SrInI3 [Cmcm] | r2SCAN+rVV10 | net spin moment: 0.00 μB/atom
ScAsO$_{3}$ [R3c, rhombohedral] | r2SCAN | net spin moment: 0.00 μB/atom
HfCoGe2 [Pbam] | r2SCAN | net spin moment: 0.00 μB/atom
AgInTe2 [I-42d] | r2SCAN+rVV10 | net spin moment: 0.00 μB/atom
Hf$_{8}$C$_{3}$N$_{4}$ [C2/m, monoclinic] | r2SCAN | net spin moment: 0.00 μB/atom
Co2FeGa [Fm-3m] | r2SCAN | net spin moment: 1.29 μB/atom [measured: saturation moment per atom = 1.29 μB]
Hg$_{3}$K$_{2}$F$_{8}$ [C2/m, monoclinic] | r2SCAN | net spin moment: 0.00 μB/atom
ThSi2-type YSi$_{2}$ | r2SCAN | net spin moment: 0.00 μB/atom